Calculated properties

Cs2LiBiCl6 (Fm-3m), Zr substituting for Bi, 1 in 4
functional: DFT-r2SCAN
unit-cell parameter a: 10.53 Å
mean dopant-site bond length (CN = 6): 2.563 Å
change in average atomic volume: -1.603 %

AgCu3In (P-1), (001) surface, 6.1 Å film
functional: DFT-HSE06
remark: doubtful
N(E) within ~0.2 eV of EF: 0.257 states/eV per atom

Ca5Pd4Au (P4/mmm), neutral Ca-on-Pd antisite (next to 8 Ca and 6 Pd), 40 atoms per supercell
functional: DFT-r2SCAN
average outward displacement of the defect's nearest neighbors: 0.096 Å
maximum displacement of a host atom from its unrelaxed position: 0.291 Å

Sc3Ga4Ge2(10-10) surface (P-62m), thickness t = 17.8 Å
functional: DFT (LDA)
theoretical bandgap: 0.00 eV

Nb3C2 (R-3c)
functional: DFT-HSE06
theoretical bandgap: 0.00 eV

ScRhAs (P31m), As-site P (next to 6 Rh and 3 Sc), site fraction 1/9
functional: DFT-PBEsol
N(E) within ~0.4 eV of EF: 0.655 states/eV per atom

chalcopyrite cadmium germanium arsenide, Ge-site Li, 10% Li doping
functional: WC
theoretical highest occupied to lowest unoccupied eigenvalue gap: 0.000 eV

AuInSb (F-43m)
functional: r2SCAN+D3(BJ)
N(E) within ~0.4 eV of EF: 0.488 states/eV per atom